Simulation summary

At the LDA + Kubo-Greenwood on PBEsol geometries level, antisite disorder in PdAl [P213] (long-range order parameter 0.75, where 1 is ordered and 0 random, atoms at rest, averaged over directions) (remark: not checked against measurements) shows a ρ$_{0}$ of 88.3 micro-ohm cm.
According to r²SCAN, Al_Si at the Σ11 (113)[1$\bar{1}$0] symmetric tilt grain boundary in CaF2-type NiSi$_{2}$ (one impurity atom per 0.72 nm²) (remark: not checked against measurements) has a change in Griffith work of interfacial separation per solute atom (Rice-Wang, negative if embrittling), solute at the energetically preferred site on either fracture surface of 0.42 eV, a change in work of separation per unit area (solute at its most stable site on either fracture surface) of 0.09 J/m2 and a segregation energy at the free surface for the solute in its preferred site on either fracture surface, zero at a substitutional site in bulk NiSi$_{2}$ (negative = segregates) of 0.55 eV.
At the LAK on r²SCAN geometries level, an In atom (bonded to 5 O; 2.57 Å from the defect) at interstitial H (charge -1; as H on metal; nearest metals In at 1.8 Å, In at 1.9 Å, In at 2.6 Å, Zn at 3.2 Å and In at 3.6 Å) in amorphous InGaZnO4 (cooled at 270 K/ps) (remark: such values missed their lab check, which had only other elements; a learned potential made the glass; usually not the lowest form at this charge) shows a ¹¹⁵In NMR quadrupolar coupling parameter C_Q of -249 MHz.
At the r²SCAN+rVV10 level, the reaction S(g) → S(surface) on initially bare Mo(100), after adsorbing 10.1 S per nm² (0.79 nm² cell) (remark: this method missed its lab check; r2SCAN+rVV10's magnetism here may be an artefact) shows a mean energy change of the reaction on going from zero to this coverage of -6.17 eV.
According to HSE06, W in an interstitial position in sinoite (Si$_{2}$ON$_{2}$) (remark: a lower state may be missing; spin-orbit coupling matters here, and is left out; less sure for a partly filled d or f shell; the host's gap may be too narrow; this method missed its lab check) has a (+3/+2) triple donor level above the valence band of 1.43 eV, a (+3/+2) triple donor level below the conduction band of 5.16 eV, a (0/-1) acceptor level above the valence band of 4.19 eV and a (0/-1) acceptor level below the conduction band of 2.41 eV.
At the r²SCAN+rVV10 level, Hf(NO3)4 adsorbed on a full inhibitor layer of (dimethylamino)trimethylsilane (bound by SiMe3(NMe2) → SiC5H14N* + ½ H2; 2.0 per nm²) on bare W(110) (1.48 nm² cell) (remark: not checked against measurements; the adsorbed precursor is ionized, so this holds only at about one per cell) shows a molecular E$_{ads}$, negative for exothermic adsorption of -1.11 eV.
At the HSE06 ΔSCF on r²SCAN geometries level, a hydroxyl's O at interstitial H (charge +1) in amorphous In-Ga-Zn oxide (In:Ga:Zn = 2:1:1) (remark: a learned potential made the glass; some sites aren't minima in HSE06; some sites include a lasting rearrangement of the glass) shows a site-to-site variation (1σ) in the O 1s core-level shift across 27 sites of 0.36 eV.
According to r²SCAN, polar orthorhombic (Pca21) HfO$_{2}$ ((111)-oriented film under +2% epitaxial (biaxial) strain, coherent polarization switching through the tetragonal phase) (remark: the same calculation in r2SCAN+rVV10 missed its lab check; the tetragonal structure is no minimum here, so the path may pass by others; real films switch at far lower fields) has an ideal coercive field from the steepest point of the switching energy profile, forward of 14.7 MV/cm and a backward intrinsic coercive field (maximum-slope estimate from the switching path) of 14.6 MV/cm.